Simulation summary

compound, space group, case, functional, surface energy [J/m²]
Ca7Ge3N2, I4/mmm, (103) surface, r²SCAN, 0.57
MgTi3N4, Cmmm, (010)-oriented surface, r²SCAN, 1.37